Calculated properties

Q: What does r2SCAN meta-GGA give for Be2Si8C9 (P-4m2) (element: Be)?
A: The V_zz(Be) is -0.429 10²¹ V/m², the EFG asymmetry parameter η at Be is 0.97, the quadrupole coupling of ⁹Be is 0.548 MHz and the quadrupole resonance frequency of ⁹Be is 0.314 MHz.